Task: estimate the r2SCAN+rVV10 result for tetragonal (P42/nmc) Hf₀.₅Zr₀.₅O₂ doped with Ca on 3.12% of the cation sites, with compensating vacancies on 1.56% and uncompensated vacancies on 3.12% of the O sites (fully relaxed, single Zr₁₆Hf₁₅CaO₆₁ SQS).
Answer: mean Born effective charge on Ca atoms 2.52 e, mean Born effective charge on Hf atoms 5.35 e, mean Born effective charge on Zr atoms 5.11 e and mean Born effective charge on O atoms -2.70 e

Task: estimate the r2SCAN+rVV10 result for polar orthorhombic (Pca21) HfO2 with Ca on 6.25% of the cation sites and compensating vacancies on 3.12% of the O sites ((111) film at -2% biaxial strain, one quasi-random Hf30Ca2O62 cell).
Answer: mean Born effective charge on Ca atoms 2.56 e, mean Born effective charge on Hf atoms 5.14 e and mean Born effective charge on O atoms -2.57 e